Computed values

Task: estimate the HSE result for Ca2MgS3 (P-3m1) (remark: doubtful: it includes the strain energy of another functional's geometry).
Answer: formation energy per atom -2.0 eV per atom

Q: What does HSE give for V6PdSn (P3)?
A: The formation energy per atom is -0.1 eV per atom.